Calculated properties

Compound, Space group, System, Method, Volume per atom [Å^3/atom]
Al3Ga3N5P, No. 156, +0.5% uniaxial strain along [1-100], DFT (PBE), 12.5
Ba2TiRuO6, P4/mmm, -, SevenNet-l3i5 (machine-learned potential), 13.2